Simulation summary

MACE-MPA-0 (machine-learned potential) predicts that CdIn7P4As3Sb (P1, triclinic) (near pair) (remark: doubtful: the cells may differ in a second way, such as a distortion that only some of them made, so their differences needn't come from the stated change) has an interaction energy of the pair (negative for attraction) of 0.327 eV. HSE06 predicts that Al13Ge2P10Sb5 (P1) (middle pair) (remark: doubtful: it includes the strain energy of another functional's geometry) has an interaction energy of the pair (negative for attraction) of -0.256 eV. r2SCAN+D3(BJ) predicts that Mg8PSe7 (Imma, orthorhombic) (middle pair) (remark: doubtful: it includes the strain energy of another functional's geometry) has an interaction energy of the pair (negative for attraction) of -0.037 eV. WC predicts that Ba7LaBi2Se4 (Pm, monoclinic) (near pair) (remark: doubtful: it includes the strain energy of another functional's geometry) has an interaction energy of the pair (negative for attraction) of -0.228 eV. HSE06 gives Pd8Al7Ir (P1) (far pair) (remark: doubtful: it includes the strain energy of another functional's geometry) an interaction energy of the pair (negative for attraction) of -0.466 eV. r2SCAN predicts that Cs7KCd4Pb4 (P1, triclinic) (distant dopant pair) has an interaction energy of the pair (negative for attraction) of -0.018 eV. MACE-MPA-0 (machine-learned potential) gives AlFe9Si6 (Amm2, orthorhombic) (near pair) an interaction energy of the pair (negative for attraction) of 0.822 eV. PET-OMAD-S (machine-learned potential) predicts that LaY5Ta2O14 (C2/m) (far pair) has an interaction energy of the pair (negative for attraction) of -0.062 eV. PBEsol predicts that AlZn7S5Te3 (P1, triclinic) (middle pair) (remark: doubtful: the reference from which the result counts may be unsound) has an interaction energy of the pair (negative for attraction) of 0.018 eV. HISS predicts that ScTi7In2C4P2 (Cm, monoclinic) (near pair) (remark: doubtful: it includes the strain energy of another functional's geometry) has an interaction energy of the pair (negative for attraction) of 0.229 eV. PBEsol gives Mg3Al2Pb10S15 (Cm, monoclinic) (distant dopant pair) (remark: doubtful: the cells may differ in a second way, such as a distortion that only some of them made, so their differences needn't come from the stated change) an interaction energy of the pair (negative for attraction) of 0.065 eV. AM05 gives B24C5As (Cm, monoclinic) (distant dopant pair) (remark: doubtful: it includes the strain energy of another functional's geometry) an interaction energy of the pair (negative for attraction) of -0.404 eV. r2SCAN predicts that Mg7AgSi4 (Cm, monoclinic) (middle pair) (remark: doubtful: the reference from which the result counts may be unsound) has an interaction energy of the pair (negative for attraction) of 0.555 eV. BEEF-vdW predicts that Ga3B15P16O2 (Cm, monoclinic) (near pair) (remark: doubtful: it includes the strain energy of another functional's geometry) has an interaction energy of the pair (negative for attraction) of -2.380 eV. r2SCAN+rVV10 predicts that Ca2Au4SO7 (P1, triclinic) (near pair) has an interaction energy of the pair (negative for attraction) of -0.475 eV. r2SCAN gives Rb2I2Cl11F (Cm, monoclinic) (distant dopant pair) (remark: doubtful: the cells may differ in a second way, such as a distortion that only some of them made, so their differences needn't come from the stated change) an interaction energy of the pair (negative for attraction) of -0.092 eV. r2SCAN+rVV10 gives Li6Nb2PO6 (P1) (middle pair) (remark: doubtful) an interaction energy of the pair (negative for attraction) of -0.325 eV. HSE12s predicts that Ti9Sc2Al25 (Immm) (middle pair) (remark: doubtful: it includes the strain energy of another functional's geometry) has an interaction energy of the pair (negative for attraction) of -0.357 eV. PBEsol gives TaTi7N4 (Imma, orthorhombic) (middle pair) (remark: doubtful) an interaction energy of the pair (negative for attraction) of 0.038 eV. r2SCAN+D3(BJ)-ATM gives Mg2Zn6S2Te5I (Cm) (far pair) (remark: doubtful: it includes the strain energy of another functional's geometry) an interaction energy of the pair (negative for attraction) of -0.845 eV. PET-OMat-S (machine-learned potential) gives Co25Pb2 (Immm, orthorhombic) (near pair) an interaction energy of the pair (negative for attraction) of 0.450 eV. HSE06 gives Sc11Ti2Cu13O26 (P1) (far pair) (remark: doubtful: it includes the strain energy of another functional's geometry) an interaction energy of the pair (negative for attraction) of -0.082 eV. HSE06 gives NaZn7O8 (P-4m2) (far pair) (remark: doubtful: it includes the strain energy of another functional's geometry) an interaction energy of the pair (negative for attraction) of 0.086 eV. r2SCAN+rVV10 predicts that Cd4P7Te (P1) (far pair) has an interaction energy of the pair (negative for attraction) of -0.644 eV.